Calculated properties

Task: estimate the WC result for TaAl (P4/mmm, no. 123).
Answer: heat of formation -0.2 eV per atom
When TaAl (phase not stated) is measured, the formation enthalpy is -19.2 kcal/mol (298 K).

Q: What does PET-OMat-S (machine-learned potential) give for CuNb (Pm$\bar{3}$m, no. 221)?
A: The heat of formation is 0.2 eV per atom.

Task: estimate the PBEsol result for NbTiO4 (I-4m2).
Answer: heat of formation -2.9 eV per atom

Task: estimate the PBEsol result for NiFe$_{3}$O$_{6}$ (R3, no. 146) (remark: doubtful).
Answer: heat of formation -1.2 eV per atom

Q: What does PBE give for LiCa$_{4}$GaAs$_{4}$ (Cm, no. 8)?
A: The heat of formation is -1.0 eV per atom.

Q: What does SCAN give for BaTl$_{2}$ (P6/mmm, no. 191) (remark: doubtful: it includes the strain energy of another functional's geometry)?
A: The heat of formation is -0.5 eV per atom.

Task: estimate the PET-OMat-S (machine-learned potential) result for ordered Al$_{0.5}$Ga$_{0.5}$N (R$\bar{3}$m, no. 166).
Answer: heat of formation -0.6 eV per atom

Q: What does SCAN give for Bi$_{2}$Te (P4/nmm, no. 129) (remark: doubtful: it includes the strain energy of another functional's geometry)?
A: The heat of formation is 0.2 eV per atom.